Within PBEsol, CaCu3InS4 in Ama2 is found to have a mean atomic volume of 19.1 Å³ per atom.

Gd3O in P6322 was studied in optPBE-vdW, where its E_f equals -1.49 eV per atom.

FeCuSi in P63/mmc was studied in r²SCAN (remark: not the ground state; doubtful), where its E_f equals 0.02 eV per atom.

Ba2Au2Zn in C2/m (+1.6% biaxial strain in the (001) plane, other dimensions held) was studied in HSE06, where its computed energy gap equals 0.00 eV.